Simulation summary

Task: estimate the MACE-MPA-0 (machine-learned potential) result for Ti2WAl5 intermetallic (#25).
Answer: lowest optical phonon frequency at Γ (imaginary shown as negative) 117.6 cm^-1

Q: What does GGA-PBEsol give for RhPdZnGa intermetallic (#99)?
A: The lowest optical phonon frequency at Γ (imaginary shown as negative) is 111.2 cm^-1, the phonon-limited in-plane resistivity ρab at room temperature is 8.595 micro-ohm cm, the 300 K lattice-scattering resistivity along c is 10.51 micro-ohm cm, the λe-ph is 0.246 and the electron mean free path (EMFP) at room temperature is 19.86 nm.

Task: estimate the r²SCAN result for SnBaSeO6 (#149).
Answer: lowest optical phonon frequency at Γ (imaginary shown as negative) 95.27 cm^-1, mean clamped-ion dielectric constant 3.351, long-wavelength index of refraction (isotropic average) 1.831 and birefringence (ne − no) -0.131

Task: estimate the PET-OMat-S (machine-learned potential) result for Pd2Ag2Al intermetallic (#139) ([100]–[001] shear strain: +1.5%).
Answer: lowest optical phonon frequency at Γ (imaginary shown as negative) 78.71 cm^-1

Q: What does r²SCAN+rVV10 give for orthorhombic GeS (Pnma) (+1.6% uniaxial strain along [001], other dimensions held)?
A: The lowest optical phonon frequency at Γ (imaginary shown as negative) is 42.67 cm^-1.

Task: estimate the rev-vdW-DF2 result for WMoS4 (tungsten molybdenum sulfide) (#187) ([11-20] axis strained by -3%, remaining dimensions unchanged).
Answer: lowest optical phonon frequency at Γ (imaginary shown as negative) 30.27 cm^-1

Q: What does r²SCAN give for CdHg2MgTe4 (cadmium mercury magnesium telluride) (#82)?
A: The lowest optical phonon frequency at Γ (imaginary shown as negative) is 23.48 cm^-1.

Task: estimate the r²SCAN+D3(BJ) result for Ga4Se3S (#186).
Answer: lowest optical phonon frequency at Γ (imaginary shown as negative) 12.52 cm^-1

Task: estimate the GGA-PBEsol result for IrPt2Cu intermetallic (#47).
Answer: lowest optical phonon frequency at Γ (imaginary shown as negative) 98.16 cm^-1

Q: What does GGA-PBEsol give for Ni3Sn4 intermetallic (#12) ([010]–[100] shear strain: +2.4%)?
A: The lowest optical phonon frequency at Γ (imaginary shown as negative) is 95.90 cm^-1.

Q: What does GGA-PBEsol give for SbRh3 (#221) (-1.2% biaxial strain parallel to (001))?
A: The lowest optical phonon frequency at Γ (imaginary shown as negative) is 120.5 cm^-1.

Task: estimate the r²SCAN result for VMn2Al (Fm-3m) (remark: doubtful).
Answer: lowest optical phonon frequency at Γ (imaginary shown as negative) 191.8 cm^-1

Q: What does PET-OMat-S (machine-learned potential) give for Cu2InGaS4 (I-4) (+3.6% shear strain between [001] and [110])?
A: The lowest optical phonon frequency at Γ (imaginary shown as negative) is 69.90 cm^-1.

Task: estimate the GGA-PBEsol result for Nb3TiC2Sn2 (#156).
Answer: lowest optical phonon frequency at Γ (imaginary shown as negative) 74.40 cm^-1, phonon-limited in-plane resistivity ρab at room temperature 16.04 micro-ohm cm, 300 K lattice-scattering resistivity along c 72.68 micro-ohm cm, λe-ph 0.596 and electron mean free path (EMFP) at room temperature 6.570 nm

Task: estimate the PET-OMat-S (machine-learned potential) result for PtCo2 intermetallic (#63).
Answer: lowest optical phonon frequency at Γ (imaginary shown as negative) 89.06 cm^-1

Task: estimate the r²SCAN result for CeFeGe3 (cerium iron germanide) (#107) (at p = 7.5 GPa).
Answer: lowest optical phonon frequency at Γ (imaginary shown as negative) 114.3 cm^-1

Task: estimate the HISS result for GeSi5C2 (#25).
Answer: lowest optical phonon frequency at Γ (imaginary shown as negative) 114.6 cm^-1

Task: estimate the HSE12 result for MgCd3O4 (P-43m).
Answer: lowest optical phonon frequency at Γ (imaginary shown as negative) 88.70 cm^-1

Task: estimate the MACE-MPA-0 (machine-learned potential) result for ZrTiAs (I4/mmm).
Answer: lowest optical phonon frequency at Γ (imaginary shown as negative) 108.1 cm^-1

Task: estimate the r²SCAN result for Pb3HgSe3Te (#160) (at p = 6 GPa).
Answer: lowest optical phonon frequency at Γ (imaginary shown as negative) 24.85 cm^-1

Q: What does GGA-PBEsol give for ZrSi2C3 (#44) ([010] axis strained by +3%, remaining dimensions unchanged)?
A: The lowest optical phonon frequency at Γ (imaginary shown as negative) is 168.6 cm^-1.

Task: estimate the r²SCAN+rVV10 result for molybdenum dioxydichloride (#9).
Answer: lowest optical phonon frequency at Γ (imaginary shown as negative) 54.93 cm^-1

Task: estimate the LDA result for Ge9Si (#160).
Answer: lowest optical phonon frequency at Γ (imaginary shown as negative) 48.50 cm^-1

Task: estimate the r²SCAN+D3(BJ) result for PtF2Br2 (Cmmm).
Answer: lowest optical phonon frequency at Γ (imaginary shown as negative) 87.06 cm^-1